Calculated properties

We ran PBEsol on Hf₂Zr₂CN₃ in No. 156 and found that its atomic volume is 11.8 A^3/atom.
We ran MACE-MPA-0 (machine-learned potential) on Ga₂BiO₅ in No. 15 and found that its atomic volume is 12.2 A^3/atom.
When MnCu₂Ga in No. 225 (started as I4/mmm) is calculated with RPA@PBEsol (remark: doubtful: it includes the strain energy of another functional's geometry), the energy relative to the Fm3̄m phase is -8.35 meV/atom.
When SrTiN₂O₈ in No. 15 is calculated with r2SCAN, the atomic volume is 11.5 A^3/atom.